First-principles data

Calculations on O on N's site with added H near the interface of Al2O3 on Al0.25Ga0.75N(0001) (Ga-face Al0.25Ga0.75N(0001)/Al2O3, interface no. 1, 3.6 Å on the Al0.25Ga0.75N side) with TASK (remark: one site in one model; shallow levels aren't counted) yield a stable charge state at the VBM of Al0.25Ga0.75N of 2 e and a stable charge state at the CBM of Al0.25Ga0.75N of 0.00 e.